First-principles data

Crystal; Space group; System; Functional; Remark; Static dielectric constant ε_0
Mg2AgInSe4; I-42m; at 1 GPa; PBEsol; doubtful; 9
HfCdN₂; R3̄m, #166; -0.8% biaxial strain in the (0001) plane; r2SCAN; doubtful: two programs disagree under PBEsol; 59
KB2NbO6; R-3; -; PBEsol; -; 12
PdCs₂H₆; Fm3̄m, #225; -; PBEsol; -; 6
ordered Cs₀.₇₅K₀.₂₅H; Cmmm, #65; -; r2SCAN; -; 10
ZnBa₂F₆; P3̄m1, #164; -; r2SCAN; -; 13
ThCaF₆; Fm3̄m, #225; -; r2SCAN+D3(BJ); -; 5
Al₅C₃N; P6₃mc, #186; -; r2SCAN; -; 14
AlLi₂BSe₄; I4̄, #82; -; PBEsol; -; 8
NbGaO₄; Cmcm, #63; -; r2SCAN; -; 10
ordered Sr₀.₅Ba₀.₅O₂; C2, #5; on the lattice of SrCaO4; r2SCAN+D3(BJ)-ATM; doubtful: this method may have relaxed the cell to another structure than the given one; 13
LuMgNO; Pmc2₁, #26; on the lattice of MgLaNO; r2SCAN; -; 11